Simulation summary

| Compound | Space group | System | Theory | Remark | Effective mass of electrons [m₀] |
|---|---|---|---|---|---|
| Cd7S5Se2 | R3m, rhombohedral | - | PBE | - | 0.09 |
| BiBr2CuI2 | P2/m, monoclinic | pressurized to 1.5 GPa | PBE+D3(BJ) | doubtful | 0.45 |
| Hf2PtS8Sn | P2/m, monoclinic | [100] axis strained uniaxially by -1.6% | PBE+D3(BJ) | - | 0.47 |
| cubic Cs3Sb | Fm-3m | - | GLLB-SC | - | 0.46 |
| RuIn3 | P42/mnm | +3% uniaxial strain along [001], other dimensions held | r2SCAN | - | 0.72 |
| C4Cs4CuRh | P-3m1, trigonal | biaxially strained by +1.5% in the (11-20) plane | PBEsol | doubtful | 0.54 |
| CaO4Zn3 | Amm2, orthorhombic | biaxially strained by -1% in the (010) plane | r2SCAN | - | 0.27 |
| thallium hexafluoroarsenate | R-3, rhombohedral | constrained to the KAsF6 lattice | PBEsol | - | 1.08 |
| AlInN3Y | I4mm, tetragonal | - | PBE | - | 0.12 |
| actinium iodide | P63/m, hexagonal | - | r2SCAN+D4 | - | 0.66 |
| ordered In1.5Al0.5O3 | R3, rhombohedral | - | PBEsol | - | 0.18 |
| ordered Ba2AsCl0.2Br0.8 | R-3m, rhombohedral | - | AM05 | - | 0.42 |